BaSrMgAs2 (Cmc21) by PET-OMAD-S+D3(BJ) (machine-learned potential) -> B0 41 GPa
ScMnCo4 (F-43m, #216), same cell size and shape as YMnCo4 by HSE06 -> N(E) within ~0.2 eV of EF 0.351 states/eV per atom, degree of spin polarisation around EF 5.45 %, maximum local spin moment 4.233 Bohr magnetons